DFT results

compound & space group & system & method & remark & total magnetic moment per atom [μ_B/atom] \\
\hline
LaFe2Si2N & Cmmm & - & GGA-PBEsol & not the ground state & 0.0 \\
RbCaVI2Cl4 & C2 & AFM stacking of FM (010) layers & r²SCAN & - & 0.0 \\
Cs2MnCl5Br & I4mm & UUD spin structure & GGA-PBEsol & - & 0.1 \\
Hf2TiTaO8 & C2/m & - & HSE & - & 0.1 \\
Zr2FeIr2CoAl2 & P-4m2 & - & r²SCAN & - & 0.1 \\
FeCuSb2O6 & R3 & constrained to the FeCuBi2O6 lattice & HSE & - & 0.5 \\
Hf2TiVO8 & Pmm2 & -1.6% uniaxial strain along [010] & GGA-PBEsol & - & 0.1 \\
ScMnGe & Pnma & - & HSE & not the ground state & 1.3 \\
FeCoNi2 & Imm2 & constrained to the RuCoNi2 lattice & MVS & - & 1.6 \\
Mg3HfTi2Ag6 & Cmmm & uniaxial [100] strain of -2% & r²SCAN & - & 0.3 \\
SmScP2 & R-3m & - & PBEsol+SOC & - & 1.3 \\
Fe2MnNi & Fm-3m & - & rVV10 & - & 1.7 \\
CrN & I4/mmm & -1% uniaxial strain along [100] & DFT-LDA & - & 0.0 \\
VSnSe4 & C2/m & on the lattice of VPtSe4 & N12 & - & 0.1 \\
MnNi14Sn & P4/mmm & - & HSE & - & 0.9 \\
RaCrS2 & P4/nmm & AFM stacking of FM (110) layers & v2-sregTM & - & 0.0 \\
L12 TiCo3 & Pm-3m & +3% biaxial strain parallel to (110) & r²SCAN & doubtful & 0.7 \\
Co7Sn & Fm-3m & constrained to the Rh7Sn lattice & vdW-DF-cx & - & 1.4 \\
CoIrAl & F-43m & UUD spin structure & PBEsol+SOC & - & 0.2 \\
AgCr4MnSe8 & F-43m & - & v2-sregTM & - & 1.1 \\
GeFe2O4 & Fd-3m & -2% biaxial strain parallel to (111) & GGA-PBEsol & - & 1.1 \\
Zr2FeRh & Fm-3m & - & GGA-PBEsol & - & 0.2 \\
Ni5O8 & F-43m & - & PBEsol+SOC & - & 0.0 \\
CuAu-I-type PtMn & - & - & MS-PBEl & - & 0.0 \\
YMnFeSi2 & F222 & I-4m2 configuration & r²SCAN & - & 0.6 \\
Co4Ni3 & Cm & - & GGA-PBEsol & - & 1.2 \\
hexagonal Tb2O3 & - & -1% biaxial strain parallel to (0001) & HSE & - & 2.4 \\
KNp2Se6 & Immm & - & HISS & - & 0.7 \\
HfCrRuAl & F-43m & all spins aligned parallel & WC & - & 0.7 \\
Mg2Co2Ge & P4/mbm & - & HSE & doubtful & 0.6 \\
FePd4Au & Pmmm & collinear uudd ordering & DFT-LDA & - & 0.0 \\
MnMoS4Cl & P4/nmm & - & rVV10 & - & 0.0 \\